{"compound": "clean, distorted cubic TaN(100) surface", "system": "surface Ta atom (bonded to 5 N, and to N of the adsorbate; 0.6 Å below the adsorbate-free surface's top heavy atom; one of 2 alike) beside intact adsorbed SiH2(NEt2)2, at a coverage of 0.65/nm²", "method": "r²SCAN ΔSCF on r²SCAN+rVV10 geometries", "remark": "its lab check passed, but had no case like this; the thin slab distorts; the surface is metastable, as it has a lower form; the slab is probably too thin, so it may be 0.4 eV off", "core-level Ta 4f7/2 binding-energy shift (relative to the substrate's own line) [eV]": -0.19, "initial-state part of the Ta 4f7/2 shift (relative to the substrate's own line) [eV]": -0.29, "final-state (screening) part of the Ta 4f7/2 shift (relative to the substrate's own line) [eV]": 0.10}